First-principles data

compound, symmetry, theory, volume per atom [Å³ per atom]
SnBiSe3 (tin bismuth selenide), "R-3, rhombohedral", PET-OMat-S+D3(BJ) (machine-learned potential), 28.5